[PBEsol] Al4TeSeS2, freestanding sheet (remark: doubtful): ionization potential = 5.3 eV
[PET-OMat-S (machine-learned potential)] HgMnTe2 in R3m, (11-20) facet, d_slab = 9.1 Å (remark: not the ground state): surface energy γ = 0.2 J m⁻²
[PET-OMat-S (machine-learned potential)] ordered GeSe0.5Te0.5 in Cm, (010) facet, d_slab = 10.1 Å: surface energy γ = 0.3 J m⁻²
[PET-OMat-S (machine-learned potential)] AlB2-type YB2 in P6/mmm, neutral B interstitial, under -1% of biaxial strain in the (0001) plane, 36-atom cell, Y-rich: formation enthalpy = 3.1 eV
[PET-OMat-S+D3(BJ) (machine-learned potential)] In5NP2As2 in Cm, neutral In-on-As antisite (site 2 of 2), 30-atom cell, from the pure elements: formation enthalpy = 1.8 eV
[PBEsol] ordered Si0.5Ge2.5N4 in Pm, Al(Ge) center (site 3 of 5), 1-in-10 replacement: length of lattice vector a = 7.971 Å, b-axis lattice constant = 3.047 Å, c-axis length = 7.999 Å, average distance from the dopant site to its 4 nearest neighbors = 1.842 Å, volume change per atom = 0.335 %
[optB86b-vdW] InTe in P-6m2, freestanding sheet, 1-layer-thick film: electron affinity χ = 4.0 eV
[PBE] NiFeTe2 in P-3m1, (11-20) facet, d_slab = 3.9 Å (remark: doubtful): workfunction = 4.2 eV
[PET-OMat-S+D3(BJ) (machine-learned potential)] Zn3Mg5Se6Te2 in P1: bulk modulus B = 49 GPa
[HSE06@PBE] Nb2O5 in Pmmn, (010) facet, d_slab = 19.3 Å: electron affinity χ = 3.9 eV [expt.: Nb2O5 (phase not stated): electron affinity 4.25 eV]
[r2SCAN] Ta4C3Si in P6_3/mmc, As(Si) center, dopant: As, 25%: D(E) averaged from about 0.4 eV below to about 0.4 eV above EF = 0.336 states/eV per atom
[PBE] ZrCdN2 in R-3m, neutral Cd(Zr) center, relative to the pure elements, supercell of 28 atoms (remark: doubtful: it includes the strain energy of another functional's geometry): formation enthalpy = 7.3 eV
[r2SCAN+rVV10] ZnCdMgO3 in Cm, In(Zn) center, 1-in-6 replacement (remark: doubtful: it includes the strain energy of another functional's geometry): substitutional energy = 0.4 eV
[PBE] CuPt-ordered GaP0.5As0.5: length of lattice vector a = 3.977 Å, c-axis length = 19.76 Å, mass density = 4.516 g/cm³, nearest-neighbor distance averaged over all atoms = 2.407 Å, shortest nearest-neighbor distance = 2.358 Å
[PBE] AlAs, (110) facet, d_slab = 10.1 Å: ionization potential = 5.3 eV [expt.: AlAs (F-43m): ionisation energy 6 eV]
[PBE] Sc4CN3 in Pm-3m: formation energy per atom = -1.5 eV per atom
[PBE] NiMnP in Pnma, (010) facet, d_slab = 6.9 Å: nearest-neighbor distance averaged over all atoms = 2.262 Å, slab thickness between the outermost nuclei = 5.427 Å, shortest nearest-neighbor distance = 2.185 Å
[LDA] BiAgOTe in P4/nmm, (100) facet, d_slab = 8.1 Å: theoretical lowest direct band-gap energy E_dir = 0.245 eV
[PET-OMAD-S+D3(BJ) (machine-learned potential)] 6H-SiC in P63mc, In substituting for Si (site 3 of 3), 1 in 24: substitutional energy = 4.3 eV
[SCAN] GeSiS2O2 in C2 (remark: doubtful: it includes the strain energy of another functional's geometry): GeSiO4–GeSiS4 mixing energy (I-4 endmembers as reference) = 64.34 meV per atom
[LDA] Zr3ScSi4 in Imm2: theoretical energy gap = 0.0 eV
[r2SCAN] TaCs2Cl6 in Fm-3m (remark: doubtful: the average over energy may be far from the value at the Fermi level itself, and can even change the other way): D(E) averaged from about 0.4 eV below to about 0.4 eV above EF = 0.555 states/eV per atom
[PBE] MoTe2 in Pa-3: net spin moment = 0.7 μ_B/atom
[PBE] WSSe, neutral V(W) center in a sheet, 36-atom supercell: vertical height h between the lowest and highest atoms = 3.292 Å, mean radial displacement of the defect's first coordination shell (positive outward) = 0.032 Å, maximum displacement of a host atom from its unrelaxed position = 0.117 Å
[PBEsol] PdTiSi2 in P2_1/m, (100) facet, d_slab = 9.7 Å: surface energy γ = 1.5 J m⁻²
[PET-MAD-S 1.6+D3(BJ) (machine-learned potential)] ordered In0.5Ga0.5S in R3m: formation energy per atom = -0.8 eV per atom
[r2SCAN] MgSnAs2 in R3m, (11-20) surface, 6.4 Å film: ionization potential = 5.2 eV
[PBE+D3(BJ)] ordered GaSe0.75S0.25 in P3m1, neutral S(Se) center (site 2 of 3), (0001)-oriented, in-plane biaxial strain of +2%, supercell size 32 atoms: mean radial displacement of the defect's first coordination shell (positive outward) = -0.036 Å, maximum displacement of a host atom from its unrelaxed position = 0.037 Å
[MACE-MPA-0 (machine-learned potential)] Si3C2Ge in I-4m2: atomic volume = 13 Å^3/atom
[PET-OMAD-S (machine-learned potential)] Al5CuMoTa in P4/mmm, Ga(Al) center (next to 6 Al, 2 Cu, 2 Mo and 2 Ta), 1-in-20 replacement: substitutional energy = 0.1 eV
[LDA] Al2Ga2InN5 in Cm, neutral V(N) center (next to 3 Ga and 1 In), 30-atom supercell: highest spin moment of any atom = 0.195 μ_B
[PBE+rVV10L] rh-In2O3, (0001) facet, d_slab = 9.8 Å (remark: doubtful: it includes the strain energy of another functional's geometry): surface energy γ = 1.3 J m⁻²